Calculated properties

- step Si2H6* + Cl* → SiH3SiH2* + HCl* on the Si-terminated (112) facet of the tetragonal phase of WSi2: r2SCAN+rVV10//rev-vdW-DF2 (remark: the same calculation in rev-vdW-DF2 missed its lab check; a lower path, on which other bonds change too, may exist) activation barrier with respect to the separately adsorbed reactants 1.47 eV
- P adatom overlayer on Pt(111), 1.29 nm² surface supercell: rev-vdW-DF2 electron work function at a surface coverage of 5.4 nm⁻² 5.17 eV, mean Bader charge per adsorbate at 5.4 per nm² 0.42 e, electron work function at a surface coverage of 6.2 nm⁻² 5.14 eV, mean Bader charge per adsorbate at 6.2 per nm² 0.40 e, electron work function at a surface coverage of 7.0 nm⁻² 5.12 eV, mean Bader charge per adsorbate at 7.0 per nm² 0.39 e
- amorphous In-Ga-Zn oxide (In:Ga:Zn = 2:1:1), O atom (bonded to 1 In, 2 Ga and 1 Zn; 2.79 Å from the defect) at an O vacancy holding one H (charge +1; as H on metal; the missing O was bonded to 2 In and 1 Ga; nearest metals In at 2.1 Å, In at 2.4 Å, Zn at 2.6 Å, Ga at 2.7 Å and Zn at 3.1 Å): LAK on r2SCAN geometries (remark: such values missed their lab check; a learned potential made the glass) ¹⁷O quadrupolar coupling constant C_Q 2.87 MHz
- the aqueous cleavage of the Ge-N bond of Ge(OH)3-NHGe(OH)3 (a cluster model of the oxidised surface of a nitride of Ge) by water, 3 further explicit waters, in pure water, associative path: PBE0-D3(BJ)/SMD//B3LYP-D4 (remark: this method missed its lab check) free energy of the pre-reaction complex with respect to the isolated reactants at 25 °C 0.5 kJ/mol, free energy of the Ge–O bond-forming transition state TS1 relative to the isolated reactants at 25 °C 55.7 kJ/mol, Gibbs free energy of the first intermediate (adduct) relative to the separated reactants at 25 °C 45.7 kJ/mol, Gibbs free energy change from the isolated reactants to the second transition state (involving 2 H transfers) at 25 °C 45.5 kJ/mol, second-intermediate free energy referenced to the free reactants (adduct, 25 °C) 2.4 kJ/mol, G_rel of the 3rd TS (Ge-N bond-breaking step, T = 25 °C, zero at isolated reactants) 15.1 kJ/mol
- distorted cubic TaN(100) without adsorbates, F atom (bonded to Ta of the surface; one of 2 alike) of reacted F2 (split into 2 × F (on Ta)), adsorbed at an areal density of 0.65/nm²: r2SCAN ΔSCF on r2SCAN+rVV10 geometries (remark: its lab check passed, but had no case like this; the thin slab distorts; the surface is metastable, as it has a lower form; the slab is probably too thin, so it may be 0.4 eV off; other products may be lower) F 1s core-level binding energy (CLBE, Fermi-level reference, aligned to one measured peak) 684.21 eV
- ZrB2 (space group P6/mmm), Mo migration by the vacancy mechanism, on Zr's site, paired with a vacancy of Zr: DFT (r2SCAN) net Bader charge of the Mo atom in the transition state 0.82 e, m_Mo at the TS 1.32 μB, transition-state relaxation volume 0.1 Å3, shortest Mo-B interatomic distance at the saddle point 2.18 Å, shortest Mo-Zr interatomic distance at the saddle point 2.76 Å
- unsupported (010) nanosheet comprising 6 cationic layers of orthorhombic Pca21-HfO2, polar axis along c, 1 HCl adsorbed on each surface per 26 Å² cell: r2SCAN+rVV10 (remark: the same calculation in HSE06 missed its lab check; sensitive to the arrangement of H; the k-mesh can miss a band edge) average bulk-referenced IP of the two surfaces 8.53 eV
- α-cristobalite SiO2(101) with a single-silanol density of 4.9 nm⁻², band of the C-C stretch of CH bonded to two C and Hf (mixed with the bend of CH bonded to two C and Hf; C-C stretch of CH3 bonded to C; the 3rd highest in wavenumber of 3 such; 2 modes per cell) at the reacting site after the step O-H* + Hf(MeCp)2Me(OMe) → O-Hf(MeCp)2(OMe)* + CH4, 1.6 nm² supercell: rev-vdW-DF2 (remark: the product may have lower forms) average bond length for the stretching mode 1.423 Å
- amorphous Si3N4 with 4.3 NH2 and 4.3 NH per nm², reaction Ru(tmm)(CO)3 → Ru(tmm)(CO)2* + CO (Ru(tmm)(CO)3 = tricarbonyl(trimethylenemethane)ruthenium) at a full inhibitor layer of butylamine (bound by BuNH2 → C4H11N*; 1.7 per nm²), 1.16 nm² cell: rev-vdW-DF2//r2SCAN+rVV10 (remark: not checked against measurements; an unconfirmed saddle; its edge-sharing tetrahedra may be unusually reactive; one patch of a glass that a learned potential made; the reference layer relaxed to a lower form; the slab has a lower form) saddle-point energy relative to the isolated reactants 1.19 eV, activation energy from the adsorbed state 1.87 eV, transition-state destabilization by the inhibitor (positive if raised), inhibited minus uninhibited surface at their respective best sites 0.21 eV
- amorphous InGaZnO4, O atom (bonded to 1 In, 1 Ga and 1 Zn; 3.04 Å from the defect) at an O vacancy (charge 0; the missing O was bonded to 1 In, 1 Ga and 1 Zn; nearest metals Ga at 1.7 Å, Zn at 1.8 Å, In at 2.4 Å, Zn at 3.2 Å and In at 3.4 Å): HSE06 on r2SCAN geometries (remark: such values missed their lab check; a learned potential made the glass; the sign means little, as η is near 1) ¹⁷O quadrupolar coupling constant C_Q -5.66 MHz
- hydrogen-free silicon oxycarbide glass with 9 atomic percent carbon (simulated as Si42C10O64), one NO molecule: transition-state theory on r2SCAN on r2SCAN+rVV10 geometries (remark: not checked against measurements; the glass is a bond-switching model; the search can miss sites where the gas takes an electron or reacts; uncertain by an order of magnitude or more; a real film may be far more permeable; in some cells what the saddle joins is unconfirmed, or the top is approximate, as no saddle converged, or the barrier is only a lower bound for its path) log10 P (P in mol m⁻¹ s⁻¹ Pa⁻¹, dilute gas, 25 °C, median of 5 cells) -24.9, log10 P (P in mol m⁻¹ s⁻¹ Pa⁻¹, dilute gas, 200 °C, median of 5 cells) -21.4, log10 P (P in mol m⁻¹ s⁻¹ Pa⁻¹, dilute gas, 400 °C, median of 5 cells) -19.5, log10 P (P in mol m⁻¹ s⁻¹ Pa⁻¹, dilute gas, 900 °C, median of 5 cells) -17.5
- Al (space group Fm-3m), Mo on Al's site: DFT (r2SCAN) ΔV_rel, 216-site supercell -2.8 Å3, nearest defect atom–Al distance 2.77 Å
- gaseous SnMe2(NH2), name: amidodimethyltin: ωB97M-V//ωB97X-D3(BJ) Sn 5p character of the excess-electron orbital in the relaxed anion 50 %, Sn 5s character of the excess-electron orbital in the relaxed anion 23 %, C 2p character of the excess-electron orbital in the relaxed anion 12 %, H 1s character of the excess-electron orbital in the relaxed anion 6 %, r.m.s. radius of the attached electron's orbital in the geometry-optimised anion 2.1 Å
- CH3C(CH3)N(ads) → CH3C(CH2)N(ads) + H(ads) on Si-terminated CoSi2(111): harmonic transition-state theory on RPBE//rev-vdW-DF2 log10(kf/s⁻¹) at 200 °C -4.1, log10(kf/s⁻¹) at 300 °C -1.3, log10(kf/s⁻¹) at 400 °C 0.7, base-10 logarithm of the per-site reverse rate constant in s⁻¹ at 300 °C and unit coverages 1.0
- pristine TiN(100), C atom (bonded to H and 2 N; C-N 1.33 to 1.35 Å) of intact adsorbed 1,2,4-triazole, adsorbed at an areal density of 0.86/nm²: PBEsol ΔSCF on r2SCAN+rVV10 geometries (remark: not checked against measurements) core-level C 1s binding-energy shift (relative to C bonded to H and 2 N in gaseous triazole, 1.32 and 1.36 Å from its heavy neighbours, after adding the adsorbate-free surface's work function) -2.78 eV
- ZnO (zinc oxide), Nb(Zn) center, direction-averaged, q = +3, n_def = 1e20 cm⁻³, carrier-phonon scattering not included: r2SCAN + T-matrix and Boltzmann transport (remark: this method missed its lab check on dopants that give free carriers; the defect's scattering is probably a little low; the change in the bonds probably reaches beyond the atoms calculated) κL reduction at 300 K 52 %, excess thermal resistivity at 300 K 22 m K/kW
- CH2C* dissociation into CH2* and C* on the Al-terminated γ-TiAl(110) surface: optB88-vdW//rev-vdW-DF2 (remark: not checked against measurements) energy change of the surface reaction, each species adsorbed on its own -0.29 eV
- single gas-phase pair of neutral B and Cs atoms, lowest-energy electronic solution found: scalar-relativistic r2SCAN E_HOMO at R = 1.2 Å -3.58 eV, E_HOMO at R = 1.3 Å -3.52 eV, E_HOMO at R = 1.4 Å -3.49 eV, E_HOMO at R = 1.5 Å -3.52 eV, E_HOMO at R = 1.6 Å -3.66 eV, E_HOMO at R = 1.8 Å -3.77 eV
- gas-phase reaction cyclo[C(C(CH3)2)CHCHC(CH2)CHCH] → cyclo[C(C(CH2)(CH3))CHCHC(CH2)CHCH] + H: a collision-limit estimate on ωB97M-V//PBE0-D3(BJ) with Lindemann falloff (remark: not checked against measurements) log10 of an upper bound on the rate constant in s⁻¹ at 300 °C, in 100 Pa of N2 -8.2
- reaction Ir(CH2CHCH2)3(g) + Al(C2H5)3(g) → IrAl(s) + 15/2 C2H4(g): RPBE//rev-vdW-DF2 (remark: this method missed its lab check, putting depositions too far uphill) ZPE-uncorrected reaction energy (electronic energies only) -0.36 eV, free energy change of the reaction at 200 °C, 1 bar of each gas -4.65 eV, free energy change of the reaction at 300 °C, 1 bar of each gas -5.46 eV, free energy change of the reaction at 400 °C, 1 bar of each gas -6.26 eV
- V_O near the SiO2/Si(111) interface, 3.8 Å from interface 2 in a-SiO2, coordinated by 2 Si: TASK (remark: one site in one model; shallow levels aren't counted) most stable charge state over the full Si bandgap 0.00 e
- diamond (C), (Va(C) + O(C)) complex, charge 0, spin 1, about C3v symmetry, nucleus: C with 4 C at 1.49 to 1.55 Å, 1.49 Å from the atom with the most spin, mean of 3 alike: PBEsol on HSE06 geometries ¹³C isotropic hyperfine parameter a_iso -7.47 MHz, dipolar part of the ¹³C hyperfine interaction, (A∥ − A_iso)/2 0.69 MHz, net unpaired spin inside the atomic Voronoi polyhedron 0.000 electrons
- bare Ru(0001) slab, methoxo(methyl)bis(methylcyclopentadienyl)hafnium adsorbed on a full inhibitor layer of ethanol (bound by EtOH → C2H5O* + ½ H2; 5.7 per nm²), less one molecule per cell,, 10 Pa gas pressure, 1.57 nm² cell: transition-state theory on r2SCAN+rVV10 (remark: not checked against measurements; with estimated vibrations) log10 of the equilibrium fractional coverage of the molecular (non-dissociated) precursor state at 250 °C, ignoring its reactions -9.0
- Hf(NMe2)4 adsorbed on hydroxylated β-Ga2O3(010), with 5.8 terminal OH and 5.8 bridging OH per nm², coverage 0.73 per nm², intact: r2SCAN+rVV10 (remark: at best metastable, as a reacted form is lower in r2SCAN+rVV10) total Bader charge summed over the adsorbate atoms, net of nuclear charge 0.16 e, vacuum level shift upon adsorption -0.43 eV
- the product complex of the gas-phase ligand exchange Ir(hfac)(CO)2 + AlH3 → IrH(CO)2 + AlH2(hfac), singlet; hfac: hexafluoroacetylacetonate: PW6B95-D3(BJ)//ωB97X-D3(BJ) (remark: not checked against measurements) H − H(separated reactants) at 298 K -279.4 kJ/mol
- an extra Li atom in amorphous SiOₓ with x = 1.5, Fermi level at mid-gap: DFT (r2SCAN) (remark: not checked against measurements; the glass is a bond-switching model) thermodynamically stable charge state 1 e
- gas-phase reaction W(CO)5(CNMe) → W(CO)5 + CNMe, CNMe: methyl isocyanide: a collision-limit estimate on ωB97M-V//PBE0-D3(BJ) (remark: not checked against measurements) log10 of the upper-bound first-order rate constant (s⁻¹) in the high-pressure limit at 200 °C -4.1, log10 of the upper-bound first-order rate constant (s⁻¹) in the high-pressure limit at 300 °C -0.2, log10 of the upper-bound first-order rate constant (s⁻¹) in the high-pressure limit at 400 °C 2.6
- CH3CN(ads) → CH2CN(ads) + H(ads) on the Co(0001) surface: optB88-vdW//rev-vdW-DF2 (remark: not checked against measurements) energy change of the surface reaction, each species adsorbed on its own 0.45 eV
- AlCl2⁻ formation by gas-phase elimination of atomic H from AlHCl2⁻: ωB97M-V//ωB97X-D3(BJ) (remark: not checked against measurements) D(0 K) 2.01 eV
- a shorted capacitor of polar (Pca21) ZrO2 (001) between N-ended TaN(111) electrodes, 8 cation planes thick, rock-salt TaN strained to fit the film, abrupt single-domain model, polarization counted from cubic fluorite, polarity named as it started, at the interface that the polarization points toward: r2SCAN+rVV10 (remark: not checked against measurements; the film didn't stay uniform, so its phase and any polarization are only the starting ones; an electrode reconstructed; the film reconstructed here) d(outermost film cations–first electrode plane) 1.89 Å, out-of-plane buckling of the electrode's atomic layer adjacent to the film 0.29 Å, Bader charge summed over the near half of the electrode, per interface area -3.83 e/nm², average net charge on the film's outermost oxygen atoms from Bader analysis -1.27 e, furthest extent of the film's oxygen beyond its last cation layer towards the electrode 0.22 Å
- aqueous-phase hydrolysis of the B-O linkage by water in the B(OH)2-OB(OH)2 cluster representing B2O3, pure water, 3 explicit water molecules added, via the associative pathway: B3LYP-D4/C-PCM (remark: this method missed its lab check) rise in G at 25 °C evaluated between the same two points as the ωB97M-V barrier 47.0 kJ/mol
- the reaction CCHCHCHCHO* + O* → CCHCHCHCO* + OH* on Rh(211): RPBE//rev-vdW-DF2 (remark: not checked against measurements) energy change of the surface reaction, each species adsorbed on its own -0.41 eV